Computed values

[LAK on r2SCAN+rVV10 geometries] HfS2 (P-3m1) with P on 1.04% of the S sites (3.1×10²⁰ cm⁻³), bulk layered crystal, periodic array of neutral dopants, at the undoped r2SCAN+rVV10 lattice, no spin-orbit coupling (remark: not checked against measurements): calculated mean energy of the minority-spin P p level in the gap (above the valence band edge) = 0.65 eV, calculated bottom of the minority-spin P p level in the gap (above the valence band edge) = 0.63 eV, calculated top of the minority-spin P p level in the gap (above the valence band edge) = 0.67 eV, filling of the minority-spin P p level in the gap = 0.0 %, share on P of the minority-spin P p level in the gap = 35 %